DFT results

According to PBEsol ΔSCF on r2SCAN+rVV10 geometries, a surface Hf atom (bonded to 6 O and 2 H, and to B of the adsorbate; 1.3 Å below the adsorbate-free surface's top heavy atom) beside reacted B2H6 (rearranged) on clean (-111)-oriented monoclinic HfO<sub>2</sub> surface (surface concentration Γ = 0.76 nm⁻²) (remark: its lab check passed, but had no case like this; other products may be lower; less sure for a transition metal in a compound) has a Hf 4f7/2 chemical shift referenced to the substrate's own Hf 4f7/2 line of 0.08 eV.

According to r2SCAN-D4//ωB97X-D3(BJ), the gas-phase ion-pair formation e⁻ + SiMe2(SH) → SiMe(SH)⁺ + CH3⁻ + e⁻ (remark: not checked against measurements) has a 0 K thermochemical threshold energy of 10.39 eV.

At the RPBE//rev-vdW-DF2 level, the O-transfer step from adsorbed HCHO to the Ru(0001) surface, HCHO* → CH<sub>2</sub>* + O* shows an activation barrier relative to the adsorbed reactant of 0.85 eV and an energy of the activated complex relative to the reactant in the gas phase of 0.26 eV.

According to HSE06-D3(BJ)//r2SCAN+rVV10, the etch step F2(g) → F (on a further Si) + F (on a further Si), with the surface's Si-Si parted (the first reaction of F2 near the C-Si dimer bond of (*Si)2(*SiH)CH; C in place of the reacting Si atom) on Si(100)-(2×1):H with one H per dimer atom (computational cell spanning 1.18 nm² in the surface plane) (remark: not checked against measurements) has a reaction energy ΔE<sub>r</sub> (product relative to isolated reactants) of -7.66 eV.

At the r2SCAN with spin–orbit coupling + Boltzmann transport with a constant mean free path level, high-temperature LaIr<sub>2</sub>Si<sub>2</sub> (r2SCAN-relaxed structure) (remark: not checked against measurements) shows an orbital contribution to the transverse MR ratio (3-axis avg., B·λ = 100 T·nm) of 0.92 %, an orbital contribution to the transverse MR ratio (3-axis avg., B·λ = 1000 T·nm) of 27 %, an orbital LMR at B × MFP = 100 T nm (mean of three axes) of 0.14 % and an orbital LMR at B × MFP = 1000 T nm (mean of three axes) of 2.7 %.

According to scalar-relativistic PBE0, a free pair of neutral arsenic and indium atoms (lowest-energy state found, with respect to the isolated atoms) (remark: not checked against measurements) has an E<sub>int</sub> at R = 0.7 Å of 778.1 eV, an E<sub>int</sub> at R = 0.8 Å of 478.7 eV, an E<sub>int</sub> at R = 0.9 Å of 292.5 eV, an E<sub>int</sub> at R = 1 Å of 179.0 eV, an E<sub>int</sub> at R = 1.1 Å of 111.2 eV and an E<sub>int</sub> at R = 1.2 Å of 70.30 eV.

According to ωB97M-V//ωB97X-D3(BJ), gaseous AlF3(OMe2) (name: (dimethyl ether)trifluoroaluminium) (remark: not checked against measurements; the ion is at best metastable; a dipole-bound anion wouldn't show in this basis) has an adiabatic electron affinity for forming the anion as weakly bound fragments of -0.43 eV.

At the PBE0-D3(BJ)//ωB97X-D3(BJ) level, dissociative electron ionisation of an isolated Cr(CO)<sub>3</sub> molecule into Cr(CO)<sub>2</sub>⁺, neutral CO and 2 outgoing electrons (remark: not checked against measurements; a ground state's spin is unsure) shows a 0 K thermochemical threshold energy of 7.02 eV.